Calculated properties

formula  space group  system  method  remark  result
BiSb3Se4Te2  Pm  sheet, 2 layers  HSE06@PBE  doubtful  ionization energy 5.58 eV
ordered W0.25Mo0.75TeS0.25Se0.75  Pm  -  DFT (LDA)  -  hole mass (harmonic mean over directions) 1.477 m_e
InGaS3  Cm  (010) slab, 5.7-Å-thick slab  DFT-PBE  -  surface energy 0.13 J/m²
tetragonal BaWO4  -  (001) slab, 12.9-Å-thick slab  DFT-PBE  -  calculated band gap 4.52 eV
ordered WGe0.5Si1.5  Amm2  (010) slab, 4.6-Å-thick slab  PW91  -  density of states within about 0.2 eV of the Fermi level 0.858 states/eV per atom
SnSi  F-43m  As substituting for Sn, 1 in 16  PBE+D3  -  calculated gap between filled and empty levels 0.000 eV
Fe3Co4In  Pmmm  -  DFT-PBE  doubtful: it includes the strain energy of another functional's geometry  formation energy 0.05 eV per atom
ordered LiTa0.5Nb0.5O3  Amm2  (010) slab, 9.8-Å-thick slab  DFT-PBE  doubtful: it includes the strain energy of another functional's geometry  surface energy 0.23 J/m²